crystal  case  functional  remark  E_ads for reactive adsorption from the gas phase (negative if exothermic) [eV]
F2 adsorbate on a dried a-SiO2 slab with strained, exposed Si and 1.4 free OH groups/nm²  coverage 0.69 per nm², reacted: split into 2 × F (on Si), 1 F-F bond opened  rev-vdW-DF2//r²SCAN+rVV10  the same calculation in r2SCAN+rVV10 missed its lab check; one small patch, and a learned potential made the glass; the surface is metastable, as it has a lower form; other products may be lower  -5.85
hexafluoroacetylacetone (enol) adsorbed on Si(100)-(2×1), with one H on each dimer atom  coverage 0.85 per nm², reacted: C5H3O2F6 (with H from the surface, on Si)  RPBE-D3//r²SCAN+rVV10  not checked against measurements; other products may be lower  -1.24